First-principles data

amorphous indium-gallium oxide (1:2 In:Ga), O atom (neighbours Ga at 1.91 Å (which has 4 O), Ga at 1.91 Å (4 O), Ga at 1.94 Å (5 O); 2.4 Å from the defect) at an O vacancy holding two H (charge +1; as two H on metals; the missing O was bonded to 1 In and 2 Ga; nearest metals Ga at 1.8 Å, In at 2.4 Å, In at 3.1 Å, Ga at 3.3 Å and Ga at 3.4 Å)
functional: LAK on r2SCAN geometries
remark: a learned potential made the glass; this form is never the stable one in HSE06
isotropic ¹⁷O hyperfine coupling: -29.4 MHz
principal ¹⁷O hyperfine value (smallest in size): -22.7 MHz
principal ¹⁷O hyperfine value (middle in size): -23.0 MHz
principal ¹⁷O hyperfine value (largest in size): -42.5 MHz